tetragonal Tm$_{2}$Au$_{2}$In (P4/mbm) / HSEsol / net magnetic moment 0.83 μB/atom